Computed values

(010)-oriented monoclinic Ag2MnCr2S6 surface in C2/m, 10.2-Å-thick slab by HSE06 → CBM depth below vacuum 4.75 eV
CdHg2ZnS4 in I-42m, (100) surface, 5.7 Å film by PBEsol → CBM depth below vacuum 4.85 eV
(11-20)-oriented trigonal SrFeO6I surface in P312, 10.4-Å-thick slab by r²SCAN+rVV10 (remark: not the ground state) → CBM depth below vacuum 5.10 eV
RhAsTe, (001) thin film, thickness ≈ 12 Å by HISS → CBM depth below vacuum 4.56 eV
HfZr2S6 in P-3m1, (11-20) surface, 7.0 Å film by HSE06 → CBM depth below vacuum 4.49 eV
(100)-oriented tetragonal CaAl2Se4 surface in I422, 3.7-Å-thick slab by HISS → CBM depth below vacuum 2.76 eV
(110)-oriented orthorhombic Ca2ZnO3 surface in Cmc21, 11.2-Å-thick slab by r²SCAN+D3(BJ) (remark: doubtful: the cells may differ in a second way, such as a distortion that only some of them made, so their differences needn't come from the stated change) → CBM depth below vacuum 1.32 eV
trigonal nickel diselenide in P-3m1, ultrathin sheet, 1L by HSE06+D3(BJ) (remark: doubtful: this k-mesh is coarse for a metal) → CBM depth below vacuum 4.75 eV
(11-20)-oriented trigonal ordered In0.25Al0.75As surface in P3m1, 8.2-Å-thick slab by HSE06 → CBM depth below vacuum 3.51 eV
(10-11)-oriented hexagonal lanthanum yttrium oxide surface in P6/mmm, 12.1-Å-thick slab by r2SCAN → CBM depth below vacuum 1.47 eV
cubic cesium hexabromotungstate(IV) in Fm-3m, (110) face, 11.2-Å-thick slab by HSE03 (remark: doubtful) → CBM depth below vacuum 4.39 eV
(10-10)-oriented rhombohedral Cs2InBiI6 surface in R-3, 5.1-Å-thick slab by HSE06 → CBM depth below vacuum 3.74 eV
KAuCl2 in C2/m, (010) surface, 14.8 Å film by HISS → CBM depth below vacuum 1.81 eV
tetragonal Cu2MoSe4 in P-42m, ultrathin sheet, number of layers: 2 by LDA → CBM depth below vacuum 4.57 eV
(010)-oriented monoclinic MgCu2SiSe3Te surface in Cm, 8.2-Å-thick slab by r²SCAN+SOC → CBM depth below vacuum 3.66 eV
Mg2ZnN2 in I4/mmm, (110) surface, 6.6 Å film by HSE03 → CBM depth below vacuum 3.14 eV